DFT results

Task: estimate the PBEsol Born charges result for the cell's unreacted O-H bonds (5, held in place) around the step O-Hf(C5H5)(NMe2)2* → O-HfH(C5H5)(NMe2)* + MeN=CH2 (earlier: HfCp(NMe2)3 binds at O-H and loses NMe2 as HNMe2) on α-cristobalite SiO2(101) with 4.9 single silanols per nm² (1.6 nm² cell) (remark: not checked against measurements; the product may have lower forms; rough, from few k-points).
Answer: post-reaction IR intensity summed over their stretching modes, with the field perpendicular to the surface 24 km/mol

Task: estimate the PBEsol Born charges result for the cell's unreacted Si-H bonds (7, held in place) around the step Si-H* + SiMe3(NMe2) → Si-SiMe3* + HNMe2 on H–Si(100)(2×1) with one Si–H bond per dimer atom (1.2 nm² cell) (remark: not checked against measurements; the product may have lower forms; rough, from few k-points).
Answer: post-reaction IR intensity summed over their stretching modes, with the field perpendicular to the surface 77 km/mol